{"formula": "Cd1 Mg2 S4 Zn1", "sg": "Cm, no. 8", "xc": "LDA", "volume per atom [Å³ per atom]": 21.6}
{"formula": "Au1 Ba1 Ga1 Sr1", "sg": "R3m, no. 160", "xc": "r²SCAN", "remark": "doubtful", "c-axis resistivity scaling figure of merit (ρ0λ) [10⁻¹⁶ Ω m²]": 41.89}